Calculated properties

- Cu2GaBS4 (I-4): revPBE+D3(BJ) (remark: doubtful) me* 0.26 m_0
- Ge3C (P-4m2, tetragonal): GFN1-xTB (tight binding) volume per atom 18.3 Å3/atom
- PbZrO3 (P4mm, tetragonal): WC lowest optical phonon frequency at Γ (imaginary shown as negative) -40.30 1/cm
- La5YO9 (P3m1): DFT (PBEsol) enthalpy of formation -3.53 eV atom⁻¹
- Mg14CdSb (P-6m2, hexagonal): SevenNet-l3i5 (machine-learned potential) volume per atom 22.8 Å3/atom
- CrBr2 (C2/m, monoclinic): PET-OMat-S (machine-learned potential) (remark: not the ground state; doubtful: it includes the strain energy of another functional's geometry) total-energy difference E − E_P42/mnm -24.49 meV atom⁻¹
- SrCaTi2O6 (P4/mmm, tetragonal): PW91 volume per atom 12.0 Å3/atom
- A15 Zr3Au (Pm-3n, cubic): vdW-DF-cx calculated band gap 0.00 eV; vs experimental value: band gap = 0 eV (a metal, no gap)
- B1 InN: r2SCAN meta-GGA calculated band gap 0.42 eV; vs experimental value: InN (wurtzite, P63mc): band gap = 0.7 eV (298 K, approximate)
- YCN (C2/m): MACE-MPA-0 (machine-learned potential) enthalpy of formation -0.55 eV atom⁻¹
- TlBiSe2 (R-3m, rhombohedral), 1.5 GPa: DFT (PBE) (remark: doubtful: the gap is so narrow that the bands may be crossed or inverted) calculated direct gap Eg,dir 0.052 eV
- MnFe2Ni9 (Cmmm, orthorhombic): MACE-MPA-0 (machine-learned potential) enthalpy of formation -0.10 eV atom⁻¹